DFT results

diffusion of Si through the fcc Ir lattice
functional: r2SCAN
remark: this method missed its lab check
energy of the substitutional Si above the most stable state of Si there: 0.00 eV
energy of the pair of substitutional Si and a vacancy on Ir sites above the most stable state of Si there: 1.51 eV